crystal, functional, remark, calculated band gap E_g [eV]
mawbyite (H2PbFe2As2O10), revPBE, doubtful: so small a gap may close between the k-points, 0.0